BiSb3Se3Te3 in R3m, +2.4% biaxial strain in the (001) plane
functional: PBE+D3(BJ)
energy relative to the unstrained cell: 7.744 meV/atom
mean in-plane stress, positive in tension: 1.728 GPa

face-centered cubic Pt
functional: PBE
bulk modulus: 252 GPa
experiment: bulk modulus 278.3 GPa (fcc)

Co2Pd3Si10 in #139, in the unit cell of Co2Ni3Si10
functional: revTPSS
calculated band gap: 0.00 eV

HfNbMoS6, 2D slab
functional: PBEsol
density of states within about 0.2 eV of the Fermi level: 0.556 states/eV per atom

SnSi5C6 in P3m1, at 6 GPa
functional: PET-OMat-S (machine-learned potential)
lowest optical phonon at the zone centre (negative if imaginary): 85.99 cm⁻¹

GeZrO4 in #11, uniaxially strained by -1% along [010]
functional: PBE
mean electron effective mass: 1.16 m_e

In2AlAs3 in P3m1, -1.2% uniaxial strain along [11-20]
functional: MACE-MPA-0 (machine-learned potential)
volume: 27.3 Å³/atom

WMoO6 in #123, P4/mmm configuration, 67% heteroatomic pairs
functional: PET-MAD-S 1.6 (machine-learned potential)
energy relative to the Fm-3m order: -2.238 meV/atom

B2 VRu in Pm-3m, +2% biaxial strain in the (001) plane
functional: LDA
density: 9.684 g/cm³
mean distance to the nearest neighbour: 2.569 Å
shortest distance from Ru to its first shell of neighbours: 2.569 Å
longest distance from Ru to its first shell of neighbours: 2.569 Å
strain normal to the (001) plane: -2.506 %

W3TlO9 in #183, -2.4% isotropic strain within the (10-10) plane
functional: PBE
density of states within about 0.4 eV of the Fermi level: 0.142 states/eV per atom
mean in-plane stress, positive in tension: -12.17 GPa

FeB-type TiSi
functional: r2SCAN
formation energy: -0.80 eV/atom
experiment: formation enthalpy -159 kJ/mol

TiSn2Si3O12 in #3
functional: PBEsol
mean electron effective mass: 0.84 m_e